PBEsol gives Ir2HgGa (space group Pm-3m) a density of states within about 0.4 eV of the Fermi energy of 0.447 states/eV per atom.
PET-MAD-S 1.6 (machine-learned potential) predicts that rhombohedral hafnium aluminum nitride Hf5Al2N3 (space group R-3m) (uniaxial strain ε = -1% along [11-20]) has a V/N of 14.7 A^3/atom.
r2SCAN+D3(BJ) predicts that trigonal Ta2WS2Se4 (space group P3m1) has a formation energy from the elements of -0.88 eV per atom.
LDA gives rhombohedral Y-Zr-Co-Zn compound YZr2Co4Zn (space group R-3m) a density of states within about 0.2 eV of the Fermi energy of 0.819 states/eV per atom, a spin polarisation in the vicinity of the Fermi level of 14.04 % and a maximum site-projected spin moment of 0.287 μ_B.